Calculated properties

bare Si(100), with buckled dimers (p(2×2)), surface Si atom (bonded to 3 Si, and to N of the adsorbate; 0.4 Å below the adsorbate-free surface's top heavy atom) beside reacted SiH2(NHtBu)2 (split into C8H21N2Si (on Si) and H (on Si)), coverage 0.42 per nm² by r2SCAN+rVV10 (remark: other products may be lower) → min. Si-Si bond distance 2.35 Å, longest Si–Si bond length 2.39 Å, r(Si_surf–N_ads) 1.95 Å
barium-doped Hf0.5Zr0.5O2 in the polar Pca2_1 phase, Ba on 3.12% of cation sites with compensating V_O on 1.56% of O sites, lattice-matched to the polar phase's (001) plane under -2% biaxial strain, own minimum-energy orientation, cation disorder from a single Zr16Hf15BaO63 SQS by r2SCAN+rVV10 → mean Bader net atomic charge on barium 1.53 e, mean Bader net atomic charge on hafnium 2.72 e, mean Bader net atomic charge on zirconium 2.68 e, mean Bader net atomic charge on oxygen -1.35 e
zinc-blende boron nitride, complex of a vacancy on the boron sublattice and an oxygen atom occupying a nitrogen lattice site, charge +1, spin 3/2, about C3v symmetry, nucleus: B with 4 N at 1.56 to 1.57 Å, 3.81 Å from the atom with the most spin, mean of 3 alike by DD-PBE0 on HSE06 geometries (remark: a state with opposed spins is lower; not HSE06's ground state) → ¹¹B isotropic HFCC 0.72 MHz, b(¹¹B) (A∥ = a + 2b) 0.45 MHz, ¹¹B nuclear quadrupole coupling eQV_zz/h 0.12 MHz, atomic spin population (Voronoi partitioning) 0.006 electrons
O vacancy near the o-HfO2(100)/a-SiO2 interface, 5.0 Å into the amorphous SiO2 from interface 1, total charge 0, reaction: Si-Si + H2 → Si-H + H-Si by HISS + transition-state theory with a kT/h prefactor (remark: one path at one site in one model; may include a change elsewhere in the stack; not checked against measurements) → lg(kf/s⁻¹), ZPE-corrected, at 125 °C -16.3, lg(kf/s⁻¹), ZPE-corrected, at 400 °C -4.1, log10 of the reverse-reaction rate per second with zero-point vibrational energy correction, 125 °C -24.0, log10 of the reverse-reaction rate per second with zero-point vibrational energy correction, 400 °C -8.7
Ir(CH2CHCH2)(CO)3(ads) → Ir(CH2CCH2)(CO)3(ads) + H(ads) on Ir(211) at a H precoverage of 5.5 nm⁻², cell cross-section 1.82 nm^2 by rev-vdW-DF2 (remark: this method missed its lab check on clean surfaces' barriers) → apparent activation barrier, referenced to the gas-phase reactant -2.85 eV, transition-state energy relative to that on the clean surface, both referenced to the gas phase 1.09 eV
the reaction Al(CH3CH(CH2)CH3)3* → Al(CH3CH(CH2)CH3)2* + CH3CH(CH2)CH3* on Al-terminated θ-CuAl2(001) precovered with 1.6 dmap per nm², 1.83 nm² cell, dmap: 1-dimethylamino-2-propoxide by rev-vdW-DF2 (remark: this method missed its lab check on clean surfaces' barriers; the layer rearranges into a higher form than its reference, and a lower one may exist; an adsorbed state may be short-lived; it may split as it lands; the surface itself rearranges) → forward activation barrier from the adsorbed reactant 0.41 eV
AlN:Si,C (rock salt, Si cation fraction 4.17%, C anion fraction 4.17%), fully relaxed, single Al46Si2C2N46 SQS by PBEsol (remark: the same calculation in r2SCAN+rVV10 missed its lab check) → energy relative to the wurtzite phase 255.4 meV per formula unit
reaction Rh(C2H4)2(Cp)* → Rh(C2H4)2* + (Cp)* on Rh(211) precovered with 7.9 NH per nm², cell cross-section 1.78 nm^2 by r2SCAN+rVV10//rev-vdW-DF2 (remark: the same calculation in rev-vdW-DF2 missed its lab check on clean surfaces' barriers; any barrier to entering the layer is left out; the slab's lower magnetic state isn't used) → apparent activation barrier, referenced to the gas-phase reactant -0.45 eV
gallium zinc oxide (amorphous, 1 Ga per 2 Zn), Zn atom (bonded to 5 O; 2.96 Å from the defect) at an O vacancy holding one H (charge -1; as H on metal; the missing O was bonded to 1 Ga and 2 Zn; nearest metals Zn at 1.5 Å, Ga at 1.6 Å, Zn at 1.9 Å, Ga at 3.2 Å and Zn at 3.2 Å) by HSE06 on r2SCAN geometries (remark: such values missed their lab check; a learned potential made the glass; metals trap two of the electrons, and in HSE06 such forms are almost never as stable as charge +1) → C_Q(⁶⁷Zn) -16.7 MHz
reaction Al(CH3CH(CH2)CH3)2(MeCp)* → Al(CH3CH(CH2)CH3)2* + (MeCp)* on Al-terminated D023-ZrAl3(110) by rev-vdW-DF2 (remark: this method puts whole depositions too far uphill) → energy of reaction with all species adsorbed separately -0.73 eV
low-density amorphous InGaZnO4 (5.53 g/cm³), O atom (bonded to 1 In, 1 Ga and 1 Zn; 3.30 Å from the defect) at an O vacancy with one H 2.7 Å away (charge -1; as H on metal; the missing O was bonded to 2 In and 1 Zn; the metals nearest to the vacant site are Zn at 1.7 Å, In at 1.7 Å, In at 2.3 Å, Zn at 3.2 Å and In at 3.3 Å) by r2SCAN (remark: such values missed their lab check; a learned potential made the glass; metals trap two of the electrons, and in HSE06 such forms are almost never as stable as charge +1) → electric quadrupole coupling constant C_Q of the O-17 nucleus 4.07 MHz, EFG asymmetry parameter η 0.75
monoclinic diarsenic triselenide, strontium atom occupying an arsenic lattice site, 4e Wyckoff site, 3 Se neighbours, mean distance 2.42 Å by r2SCAN+rVV10 with HSE06 band edges (remark: a further charge may be stable; this method missed its lab check) → lower end of the stable charge-state range -1 e
gas-phase abstraction Ru(acac)2(CO)2 + CH3 → Ru(CH3C(O)CHC(CH2)O)(acac)(CO)2 + CH4, acac: acetylacetonate by transition-state theory with Eckart tunneling on ωB97M-V//ωB97X-D3(BJ) (remark: not checked against measurements) → log10 of the per-collision reaction probability at 100 °C in the high-pressure limit -8.9, log10 of the per-collision reaction probability at 200 °C in the high-pressure limit -8.1, log10 of the per-collision reaction probability at 300 °C in the high-pressure limit -7.5, log10 of the per-collision reaction probability at 400 °C in the high-pressure limit -7.0
CNC(CH3)NC(ads) → CNC(CH2)NC(ads) + H(ads) on the Ni(111) surface by optB88-vdW//rev-vdW-DF2 (remark: the same calculation in rev-vdW-DF2 missed its lab check) → forward activation barrier from the adsorbed reactant 1.74 eV
zircon (ZrSiO4), complex of a lanthanum atom occupying a zirconium lattice site and a lanthanum atom occupying a zirconium lattice site, -1 charge state, S = 1/2, symmetry close to Cs by HSE06 → spin population summed over all La atoms 0.02 electrons, spin population summed over all O atoms 1.02 electrons, spin population summed over all Si atoms -0.02 electrons, spin population summed over all Zr atoms -0.01 electrons
amorphous In-Ga-Zn-O (In:Ga:Zn = 4:1:1), O atom (bonded to 2 In and 2 Zn; 3.95 Å from the defect) at an O vacancy holding one H (charge -1; as H on metal; the missing O was bonded to 3 In; nearest metals In at 1.4 Å, In at 2.2 Å, In at 2.6 Å, In at 3.6 Å and Ga at 3.8 Å) by HSE06 on r2SCAN geometries (remark: such values missed their lab check; a learned potential made the glass; metals trap two of the electrons, and in HSE06 such forms are almost never as stable as charge +1; includes a lasting rearrangement of the glass) → electric quadrupole coupling constant C_Q of the O-17 nucleus 3.95 MHz